First-principles data

clean Si(111)-2×2 with adatoms, band of the rock of CH3 bonded to Si (mixed with the wag of SiH2 bonded to C and Si; 2 modes per cell) at the reacting site after the step SiH3CH3(g) → SiH2CH3* + H* (at an adatom and the nearest rest atom (bare Si and bare Si)), supercell cross-section 1.5 nm² / r2SCAN+rVV10 (remark: the product may have lower forms) / intensity-weighted band center in the harmonic approximation: 874 cm-1 / harmonic vibrational frequency upon H-to-D isotopic substitution: 680 cm-1
InP, O–Cd defect pair (O_{P}–Cd_{In}), charge 0, C3v symmetry, local vibrational mode: the highest of 2, 2-fold degenerate / DFT-r2SCAN (remark: the structure may be metastable in r2SCAN) / harmonic vibrational frequency: 389 cm-1 / harmonic vibrational frequency (64-site supercell, single k-point): 391 cm-1 / harmonic wavenumber after ¹⁶O → ¹⁸O isotopic substitution of the defect's oxygen: 369 cm-1
amorphous SiO2 slab bearing 4.1 OH per square nanometer of surface, band of the antisymmetric C-H stretch of CH3 bonded to Si (4 modes per cell) at the reacting site before the step O-H* + O-SiMe2(NMe2)* → (O)2SiMe2* + HNMe2 (earlier: SiMe2(NMe2)2 binds at O-H and loses NMe2 as HNMe2), supercell cross-section 1.5 nm² / rev-vdW-DF2 (remark: such values missed their lab check in r2SCAN+rVV10; one small patch, and a learned potential made the glass) / intensity-weighted band center in the harmonic approximation: 3018 cm-1
4H-SiC, C–P defect pair (C_{i}–P_{Si}), 4H polytype, charge +1, Cs symmetry, local vibrational mode: the highest of 4, mainly a stretch of C-C / RPBE at r2SCAN's lattice (remark: the ground state's spin is unsure) / harmonic vibrational frequency: 1463 cm-1
beta-Si3N4, Si–Ge defect pair (Si_{N}–Ge_{Si}), charge +3, Cs symmetry, local vibrational mode: the 2nd highest of 4, mostly of atoms other than the defect's Si, in a phonon gap / DFT-r2SCAN (remark: its lab check passed, but had no case like this) / harmonic vibrational frequency: 797 cm-1 / harmonic frequency with the defect's ²⁸Si replaced by ³⁰Si: 796 cm-1
α-Al2O3, H–Zr defect pair (H_{i}–Zr_{Al}), charge -1, C3 symmetry, local vibrational mode: the 2nd highest of 2, 2-fold degenerate / PBEsol at r2SCAN's lattice / harmonic vibrational frequency: 1129 cm-1
GaN, H–Ca defect pair (H_{i}–Ca_{Ga}), charge 0, Cs symmetry, local vibrational mode: the 2nd highest of 4, a bend or wag of H across its bond to N / PBEsol at r2SCAN's lattice / harmonic vibrational frequency: 1042 cm-1
gaseous COI2⁺, doublet, cation of: diiodooxocarbon / ωB97X-D3(BJ) / harmonic wave number ν̃ of vibration 1 of 6 in order of increasing energy: 143 cm-1 / harmonic wave number ν̃ of vibration 2 of 6 in order of increasing energy: 253 cm-1 / harmonic wave number ν̃ of vibration 3 of 6 in order of increasing energy: 396 cm-1 / harmonic wave number ν̃ of vibration 4 of 6 in order of increasing energy: 428 cm-1 / harmonic wave number ν̃ of vibration 5 of 6 in order of increasing energy: 481 cm-1 / harmonic wave number ν̃ of vibration 6 of 6 in order of increasing energy: 2022 cm-1